| Compound | Space group | Theory | Remark | Computed band gap [eV] |
|---|---|---|---|---|
| KInSiSe2S | C2/m | DFT-HSE06 | - | 2.01 |
| Rb3Pm2ScTe6 | C2/m | DFT-HSE06 | 4f levels left out | 1.80 |
| PtAg6Au5 | Immm | DFT-r2SCAN | - | 0.00 |
| NbCo4Zn | F-43m | DFT-r2SCAN | - | 0.00 |
| LiBiO2 | Ibam | GW (G₀W₀@r²SCAN) | - | 3.70 |
| Y2ZnGe2 | C2/m | DFT-HSE06 | - | 0.00 |
| ScTi2Al5 | I4/mmm | DFT-r2SCAN | - | 0.00 |
| GeNbTe4 | Cmc21 | DFT-HSE06 | - | 0.00 |
| YScRh2Ga4 | Amm2 | DFT-r2SCAN | - | 0.00 |
| KPtH2Cl8 | P-1 | DFT-HSE06 | - | 1.61 |
| LuThS2 | R-3m | DFT-r2SCAN | - | 0.00 |
| C12H12ClNO2S3 | P-1 | DFT-HSE06 | - | 2.48 |